Calculations on a C atom (in a molecule with no bond to the surface; bonded to 3 H and C; one of 2 alike) of intact adsorbed Ru(EtCp)2 on hydroxylated (1̄11) surface of monoclinic HfO₂ with 2.3 terminal and 2.3 bridging OH groups per nm² (adsorbed at an areal density of 0.76/nm²) with r²SCAN ΔSCF on r²SCAN+rVV10 geometries (remark: its lab check passed, but had no case like this) yield a C 1s BE (vs. E_vac of the adsorbate-free surface, one-point calibration to experiment) of 289.82 eV.
Calculations on a C atom (in C11H10Co2O5; bonded to O and Co, and to Ir of the surface; one of 2 alike) of the adsorbed product of the step CCTBA → CO* + C11H10Co2O5* (CCTBA dissociates at its Co-C bond) on Ir(111) (clean surface) (adsorbed at an areal density of 0.98/nm²) with r²SCAN ΔSCF on r²SCAN+rVV10 geometries (remark: its lab check passed, but had no case like this; the product may have lower forms) yield an EB(C 1s) (EF = 0, calibrated to one experimental line) of 285.60 eV.
With PBEsol ΔSCF on r²SCAN+rVV10 geometries, we obtain for a C atom (in C2H6AlO; bonded to 2 H, C and Al) of the adsorbed product of the step O-AlEt2* + H2O → O-AlEt(OH)* + C2H6 (earlier: AlEt3 monomer binds at O-H and loses Et as C2H6) on hydroxylated (0001) slab of hexagonal La₂O₃ (OH coverage: 10.0 nm⁻²) (adsorbed at an areal density of 0.83/nm²) (remark: its lab check passed, but had no case like this; one of several forms of this termination; the surface is metastable, as it has a lower form; the product may have lower forms; a little less sure, as it converged slowly) a C 1s BE (vs. E_vac of the adsorbate-free surface, one-point calibration to experiment) of 287.94 eV.
Calculations on a C atom (bonded to 2 O, and to O of the surface) of intact adsorbed CO2 on hydroxyl-terminated wurtzite ZnO(0001) with bridging OH at a surface density of 5.6 nm⁻² (adsorbed at an areal density of 0.92/nm²) with HSE06 ΔSCF on r²SCAN+rVV10 geometries (remark: the slab has an unscreened polarization field; the slab's own field lowers the top's lines by roughly 0.2 eV against the substrate's; a bond of the surface opens; less sure, as electrons probably drifted into a level that the hole pulls down) yield a C 1s BE (vs. E_vac of the adsorbate-free surface, one-point calibration to experiment) of 292.43 eV.
Calculations on a C atom (bonded to N and 3 C; C-N 1.49 Å, C-C 1.53 Å) of intact adsorbed SiH2(NHtBu)2 on bare NiSi(010), in the setting Pnma, whose b is the shortest axis (coverage 0.44 per nm²) with r²SCAN ΔSCF on r²SCAN+rVV10 geometries (remark: its lab check passed, but had no case like this; the thin slab distorts; the surface is metastable, as it has a lower form) yield an EB(C 1s) (EF = 0, calibrated to one experimental line) of 286.49 eV.
Calculations on a C atom (bonded to 3 H and In; C-In 2.19 Å) of intact adsorbed InMe3 on β-Si3N4(10-10) with 4.5 NH2 and 4.5 NH per nm² (coverage 0.76 per nm²) with r²SCAN ΔSCF on r²SCAN+rVV10 geometries (remark: its lab check passed, but had no case like this) yield a C 1s BE (vs. E_vac of the adsorbate-free surface, one-point calibration to experiment) of 287.53 eV.
With r²SCAN ΔSCF on r²SCAN+rVV10 geometries, we obtain for a C atom (bonded to 3 H and O; one of 3 alike) of intact adsorbed PO(OMe)3 on Cu(111) (clean surface) (adsorbed at an areal density of 1.14/nm²) (remark: its lab check passed, but had no case like this; the hole is probably overscreened in this small cell) an EB(C 1s) (EF = 0, calibrated to one experimental line) of 287.40 eV.
Calculations on a C atom (bonded to 2 H, C and Si) of intact adsorbed Si(nPr)Cl3 on W(110) (clean surface) (adsorbed at an areal density of 0.88/nm²) with RPBE ΔSCF on r²SCAN+rVV10 geometries (remark: its lab check passed, but had no case like this; at best metastable, as a reacted form is lower) yield an EB(C 1s) (EF = 0, calibrated to one experimental line) of 284.73 eV.